bulk crystalline MgCl2 (R-3m), etch reaction MgCl2(s) + H2O(g) → MgCl(OH)(g) + HCl(g) by r2SCAN+rVV10 => ΔE_overall per atom removed 3.57 eV
bulk crystalline In2O3 (Ia-3), etch reaction 1/2 In2O3(s) + 3 CH3COOH(g) → In(CH3COO)3(g) + 1.5 H2O(g) by HSE06-D3(BJ)//r2SCAN+rVV10 (remark: only r2SCAN+rVV10 has a lab check's verdict) => ΔE_overall per atom removed 0.34 eV
solid Ir (Fm-3m), etch reaction Ir(s) + 3 HCOOH(g) → Ir(HCOO)3(g) + 1.5 H2(g) by rev-vdW-DF2//r2SCAN+rVV10 (remark: only r2SCAN+rVV10 has a lab check's verdict) => ΔE_overall per atom removed 3.05 eV
surface-fluorinated α-Al2O3(0001), 10.2 F nm⁻², reaction Al* + 3 F* + 3 Si(CH3)3(OCH3)(g) → Al vacancy + Al(OCH3)3(g) + 3 SiF(CH3)3(g) at a top Al atom (originally bonded to 3 F and 3 O), 1.37 nm² cell of a rebuilt version of the surface by RPBE//r2SCAN+rVV10 (remark: r2SCAN+rVV10 missed its lab check on which materials etch; the starting site has a lower form; the surface has many rebuilt forms, and lower ones may exist) => ΔE_overall per atom removed 2.66 eV
(100) face of β-ZrF4, reaction Zr* + 4 F* + Si(CH3)3(OCH3)(g) → Zr vacancy + ZrF3(OCH3)(g) + SiF(CH3)3(g) at a top Zr atom (originally bonded to 6 F), 1.54 nm^2 surface supercell by rev-vdW-DF2//r2SCAN+rVV10 (remark: r2SCAN+rVV10 missed its lab check on which materials etch) => ΔE_overall per atom removed 2.40 eV
bulk crystalline ZnO (P63mc), etch reaction ZnO(s) + 2 H(Me2amd)(g) → Zn(Me2amd)2(g) + H2O(g) (Me2amd = N,N'-dimethylacetamidinate) by ωB97M-V//r2SCAN+rVV10 (remark: only r2SCAN+rVV10 has a lab check's verdict) => ΔE_overall per atom removed 1.36 eV
bulk ScF3 (Pm-3m), etch reaction ScF3(s) + HBr(g) → ScF2Br(g) + HF(g) by r2SCAN+rVV10 => ΔE_overall per atom removed 3.82 eV
bulk crystalline ZnCl2 (Pna21), etch reaction ZnCl2(s) + NMe3(g) → ZnCl2(NMe3)(g) by RPBE//r2SCAN+rVV10 (remark: only r2SCAN+rVV10 has a lab check's verdict) => ΔE_overall per atom removed -0.14 eV
bulk crystalline HfF4 (C2/c), etch reaction HfF4(s) + 2 PMe3(g) → HfF4(PMe3)2(g) by rev-vdW-DF2//r2SCAN+rVV10 (remark: only r2SCAN+rVV10 has a lab check's verdict) => ΔE_overall per atom removed 0.47 eV
ZnF2(110), reaction Zn* + 2 F* + pyridine(g) → Zn vacancy + ZnF2(py)(g) (py = pyridine) at a top Zn atom (originally bonded to 5 F), 1.65 nm^2 surface supercell by r2SCAN+rVV10 (remark: not checked against measurements) => ΔE_overall per atom removed 2.83 eV
CoCl2(10-14), reaction Co* + 2 Cl* + CH4(g) → Co vacancy + CoCl(CH3)(g) + HCl(g) at a top Co atom (originally bonded to 5 Cl), 1.49 nm^2 surface supercell by HSE06-D3(BJ)//r2SCAN+rVV10 (remark: r2SCAN+rVV10 missed its lab check on which materials etch) => ΔE_overall per atom removed 4.94 eV
GaF3(01-12) at its fivefold site, reaction Ga* + 3 F* + 2 H(Me2amd)(g) → Ga vacancy + GaF(Me2amd)2(g) + 2 HF(g) (Me2amd = N,N'-dimethylacetamidinate) at a top Ga atom (originally bonded to 5 F), 2.01 nm² cell by RPBE//r2SCAN+rVV10 (remark: r2SCAN+rVV10 missed its lab check on which materials etch) => ΔE_overall per atom removed 2.25 eV